Computed values

[r2SCAN meta-GGA] Rb2Zr(AsO4)2 (space group P-3): nearest neighbours (As–O) = 1.66 Å, nearest neighbours (Zr–O) = 2.09 Å, nearest neighbours (Rb–O) = 2.78 Å
[r²SCAN shifted to the HSE06 gap] rhombohedral BaAl2O(BO3)2 (space group R32, no. 155): onset of direct absorption at 1 per μm = 6.78 eV, computed onset above band gap = 0.39 eV, onset of direct absorption at 10 per μm = 8.07 eV, direct absorption at 589 nm = 0.00 per μm, efficiency of an ideal solar cell 0.5 μm thick by direct absorption = 0.0 %
[r2SCAN meta-GGA] rhombohedral Mg2Zn3Ge (space group R-3m, no. 166): volume = 17.1 Å³ per atom
[r2SCAN meta-GGA] LiBaAlAs2 (space group C2/m): electron mass (along b) = 0.14 m_e, electron mass (at 6° from c) = 1.2 m_e, electron mass (at 6° from the normal to the bc plane) = 3.0 m_e
[r2SCAN meta-GGA] Sr2CuAg2 (space group C2/m): resistivity times mean free path along worst axis = 26.5 ×10⁻¹⁶ Ω m²
[r²SCAN+rVV10] monoclinic La2YSb3 (space group C2/m, no. 12): states at the Fermi level = 0.091 per eV per atom
[r²SCAN+rVV10] monoclinic Ba3Pd2Sb4 (space group C2/m, no. 12), Mössbauer hyperfine parameters of 121Sb: mean isomer shift against InSb = 0.33 mm/s
[r2SCAN meta-GGA] orthorhombic MgPd5Al2 (space group Pbam, no. 55): nearest neighbours (Mg–Pd) = 2.58 Å, nearest neighbours (Pd–Al) = 2.59 Å
[r2SCAN meta-GGA] tetragonal ScHf2Pd3 (space group P4/mmm, no. 123): volume = 18.2 Å³ per atom
[r2SCAN meta-GGA] tetragonal TaAuZn2 (space group P4mm, no. 99): energy of formation = -0.10 eV per atom
[r²SCAN+rVV10 shifted to the HSE06 gap] monoclinic Na2LaCeSe4 (space group P2/m, no. 10): refractive index at 589 nm (perpendicular to the bc plane) = 2.17, refractive index at 589 nm (along b) = 2.29, refractive index at 589 nm (along c) = 2.29
[r2SCAN meta-GGA] orthorhombic V5Ru6Ga (space group Cmmm, no. 65): net moment = 0.25 μB per atom
[r2SCAN meta-GGA] rhombohedral YMg2AgAu4 (space group R-3m, no. 166): colour CIELAB (L*) = 84, colour CIELAB (a*) = 5, colour CIELAB (b*) = 7, colour CIELAB (C*) = 8
[r2SCAN meta-GGA] LaIr2In7 (space group I4/mmm): states at the Fermi level per eV per atom of its element (La 5d) = 0.64, states at the Fermi level per eV per atom of its element (La 4f) = 0.098, states at the Fermi level per eV per atom of its element (Ir 5d) = 0.66, states at the Fermi level per eV per atom of its element (In 5s) = 0.052, states at the Fermi level per eV per atom of its element (In 5p) = 0.36
[r2SCAN meta-GGA] tetragonal V2WZn (space group P4/mmm, no. 123) (remark: metallic, and in good metals electrons carry most of the heat): bulk over shear modulus = 1.65, longitudinal sound speed = 5.46 km/s, transverse sound speed = 3.16 km/s, mean sound speed = 3.51 km/s, Debye temperature = 431 K, minimum lattice thermal conductivity = 1.1 W/(m K)
[r2SCAN meta-GGA] monoclinic SrCa4Pd2 (space group P2_1/m, no. 11): states at the Fermi level per eV per atom of its element (Sr 4d) = 0.50, states at the Fermi level per eV per atom of its element (Ca 3d) = 0.36, states at the Fermi level per eV per atom of its element (Pd 4d) = 0.073
[r2SCAN meta-GGA] orthorhombic Na2HgF6 (space group Pnnm, no. 58): site moments (Hg) = 0.58 μB
[r2SCAN meta-GGA] hexagonal Zr5Sn3Se (space group P6_3/mcm, no. 193): shear modulus = 73.2 GPa, Young's modulus = 182 GPa, Poisson ratio = 0.24, density = 7.60 g/cm³, hydrostatic bulk modulus = 116 GPa, universal anisotropy index = 0.04
[r2SCAN meta-GGA] monoclinic RbHgF4 (space group C2/c, no. 15): energy above hull = 0.0 meV/atom, cohesive energy = 2.71 eV/atom, density = 5.44 g/cm³, formation energy with spin-orbit coupling = -1.933 eV/atom
[r2SCAN meta-GGA] monoclinic Li2CrHfS4 (space group P2/m, no. 10): mean Bader basin volume (Li) = 3.7 Å³, mean Bader basin volume (Cr) = 11.1 Å³, mean Bader basin volume (Hf) = 12.1 Å³, mean Bader basin volume (S) = 27.1 Å³
[r²SCAN+U shifted to the HSE06 gap] triclinic Na3FePd2O6 (space group P-1, no. 2): refractive index at 589 nm (nearly perpendicular to the ab plane) = 2.25, refractive index at 589 nm (at 13° from b) = 2.67, refractive index at 589 nm (at 38° from a) = 2.80
[r2SCAN meta-GGA] tetragonal La4IrAg3 (space group P4/mmm, no. 123): absorption of a small sphere in water (400 to 700 nm) = 21 μm²/μm³, absorption of a small sphere in water (700 to 1350 nm) = 8.5 μm²/μm³
[r²SCAN+rVV10] monoclinic C6H4N2Se (space group P2_1/c, no. 14): distance to the next valence band = 0.00 eV
[r²SCAN+rVV10] monoclinic Sr2OSe (space group P2_1/c, no. 14): distance to the next valence band = 0.00 eV